{"formula": "Nowotny–Juza LiZnP", "case": "at 9 GPa", "experiment": "LiZnP (F-43m) at ambient pressure: band gap 2.04 eV (direct)", "xc": "rSCAN", "calculated Eg [eV]": 1.4}
{"formula": "K2NaInI4", "sg": "P2/m", "case": "+1.5% uniaxial strain along [010]", "xc": "mBEEF", "calculated Eg [eV]": 3.4}
{"formula": "monoclinic SnPbScI7", "sg": "Cm, no. 8", "xc": "HSEsol", "calculated Eg [eV]": 2.5}
{"formula": "rhombohedral Ag2TlBiCl6", "sg": "R3, no. 146", "case": "+3% biaxial (0001) strain at constant perpendicular cell length", "xc": "r2SCAN+SOC", "calculated Eg [eV]": 2.2}